- Ni₉Mg₂Ca in R3̄m: DFT-r2SCAN bulk modulus 137 GPa
- NiZr₂P in P2₁/m: DFT-r2SCAN volume 16.7 Å³ per atom
- Ta₂HfB₆ (303̄2) in P6/mmm: DFT-r2SCAN work function 4.06 eV
- Pb3GeTe4 in Pm-3m: DFT-HSE06 computed band gap 0.59 eV
- Ru₄V₃Si (011̄2) in R3̄m: DFT-r2SCAN surface energy 2.70 J/m²
- CoHf₃N in Cmcm: DFT-r2SCAN magnetisation μ0M in r2SCAN 0.11 T
- Ca2Ni3P4 in P-4m2: DFT-r2SCAN density 4.59 g/cm³, energy above competing phases 21 meV/atom, cohesive energy 4.43 eV/atom, states at Fermi level 0.45 per eV per atom
- Fe₄Li₈O₁₁ in P1: DFT-HSE06 computed band gap 2.11 eV